- Na₃OsN₃ (Cmc2₁): r2SCAN meta-GGA cell volume per atom 14.9 A^3/atom
- SrPbLu₂O₆ (R3): HSE06 hybrid DFT computed band gap Eg 3.60 eV
- lithium aluminate (LiAlO₂) (P6₃mc): DD-r2SCANH computed band gap Eg 10.69 eV
- MnCuZn (P3̄m1): r2SCAN meta-GGA cell volume per atom 13.3 A^3/atom